Computed values

asymmetric 37° grain boundary (-3 1 5)/(7 -3 -8) in L10 TiAl by PBEsol + Landauer transport (remark: the same calculation in r2SCAN missed its lab check on pure metals' clean boundaries; without spin, though a magnetic state lies lower) -> specific resistance 1.64 fΩ m², mean electron reflection probability (incident from the (-3 1 5) grain) 57.9 %, mean electron reflection probability (incident from the (7 -3 -8) grain) 59.2 %, Landauer conductance per area 0.3566 ×10¹⁵ S/m²
WC (41-52) twin boundary by PBEsol+SOC + Landauer transport (remark: the same calculation in r2SCAN missed its lab check on pure metals' clean boundaries) -> specific resistance 7.58 fΩ m², mean electron reflection probability 67.7 %, Landauer conductance per area 0.08934 ×10¹⁵ S/m²
Σ81 (778)[1-10] symmetric tilt grain boundary in bcc Ta by r²SCAN + Landauer transport (remark: this method missed its lab check; a lower structure may exist; may depend on the cell's size; may not be converged) -> specific resistance 1.14 fΩ m², mean electron reflection probability 66.1 %, Landauer conductance per area 0.5811 ×10¹⁵ S/m²
fcc Rh(111) leads across roughly 10 Å of liquid-quenched Ti2ON, most stable of 3 small sampled cells, bottom-to-top order, close-packed rows aligned, the two electrodes aligned by PBEsol + Landauer transport (remark: the same calculation in r2SCAN missed its lab check on sharp joins of pure metals; a learned potential made the glass; its magnetic state is unsure) -> specific resistance 4.77 fΩ m², mean electron reflection probability 91.3 %, Landauer conductance per area 0.1913 ×10¹⁵ S/m²
(1 1 12) symmetric tilt boundary with tilt axis [1-10] in C11b WSi2 by PBEsol + Landauer transport (remark: the same calculation in r2SCAN missed its lab check on pure metals' clean boundaries; sensitive to the cell, as the crystal has few channels) -> specific resistance 12.0 fΩ m², mean electron reflection probability 65.8 %, Landauer conductance per area 0.05495 ×10¹⁵ S/m²